DFT results

a-La2O3/a-SiO2 interface with a nearby oxygen vacancy, within a-La2O3, 2.4 Å beyond interface 1, first shell of 3 La by HSE06 (remark: one site in one model; a lower structure may be missing; this method missed its lab check) => (+2/+1) charge transition level above the a-La2O3 VBM 3.20 eV, (+2/+1) charge transition level below the CBM of amorphous La2O3 1.52 eV, (+2/+1) charge transition level above the a-SiO2 VBM 5.29 eV, (+2/+1) charge transition level below the CBM of amorphous SiO2 2.18 eV